Simulation summary

* In3As2Sb in Cmc21: SevenNet-0+D3(BJ) (machine-learned potential) enthalpy of formation -0.12 eV/atom
* Li4Ta7Nb5O32 in P1: vdW-DF-cx enthalpy of formation -3.01 eV/atom
* Ti2Se3 in R-3c: optPBE-vdW (remark: doubtful: it includes the strain energy of another functional's geometry) enthalpy of formation -1.15 eV/atom
* PbHfO3 in R-3c: r²SCAN enthalpy of formation -2.85 eV/atom
* MgSc2Br6 in C2/m: MACE-MPA-0 (machine-learned potential) (remark: doubtful: it includes the strain energy of another functional's geometry) enthalpy of formation -1.67 eV/atom
* MgLa3AlS7 in P63: PBEsol+D3(BJ) (remark: doubtful: it includes the strain energy of another functional's geometry) enthalpy of formation -2.01 eV/atom
* InSbSe in Pm, sheet, 1 layer: r2SCAN+rVV10 enthalpy of formation -0.33 eV/atom
* V5Mo in Cmmm: PET-MAD-S 1.6 (machine-learned potential) enthalpy of formation -0.07 eV/atom
* HfPdSb in P-62m: HSE06 (remark: doubtful: it includes the strain energy of another functional's geometry) enthalpy of formation -0.73 eV/atom
* ScRhAu2 in I-4m2: r2SCAN+SOC (remark: doubtful: it includes the strain energy of another functional's geometry) enthalpy of formation -0.70 eV/atom
* AlGa3Te2SSe in Cm: PET-OMAD-S+D3(BJ) (machine-learned potential) enthalpy of formation -0.43 eV/atom
* MnFe4Pt4Ni in P4mm: HSE06 (remark: not the ground state; doubtful: the cell isn't fully relaxed) enthalpy of formation -0.50 eV/atom
* Sn2Pt2SSe7 in Cm: r²SCAN (remark: doubtful: it includes the strain energy of another functional's geometry) enthalpy of formation -0.46 eV/atom
* Ta2W2S7Se in Cm, two-dimensional structure, 1 layer: rVV10 enthalpy of formation -0.88 eV/atom
* Al2Se3 in Cmc21: LDA enthalpy of formation -0.86 eV/atom; vs observed: Al2Se3 (phase not stated): formation enthalpy = -129 kcal/mol (298 K)
* Cu2Ge3O8 in C2/m: HSE06 (remark: not the ground state) enthalpy of formation -1.35 eV/atom
* GaAl3P2As2 in P3m1: r2SCAN+rVV10 enthalpy of formation -0.61 eV/atom
* Ag3O in P-31m: MACE-MPA-0 (machine-learned potential) enthalpy of formation -0.09 eV/atom
* TiCoGe in Pnma: MS0 (remark: doubtful: it includes the strain energy of another functional's geometry) enthalpy of formation -0.68 eV/atom
* Co2Pt3Mn4 in C2/m: r²SCAN (remark: doubtful: it includes the strain energy of another functional's geometry) enthalpy of formation -0.22 eV/atom
* PbBi2O6 in P-31m: SCAN enthalpy of formation -0.91 eV/atom
* ScInN2 in P3m1: r2SCAN+D3(BJ)-ATM (remark: doubtful: it includes the strain energy of another functional's geometry) enthalpy of formation -1.05 eV/atom
* VTlF2 in R-3m: r2SCAN+D3(BJ)-ATM (remark: doubtful: it includes the strain energy of another functional's geometry) enthalpy of formation -2.08 eV/atom
* PbO in P63mc, two-dimensional structure, 1 layer: MACE-MPA-0 (machine-learned potential) (remark: doubtful: it includes the strain energy of another functional's geometry) enthalpy of formation -1.19 eV/atom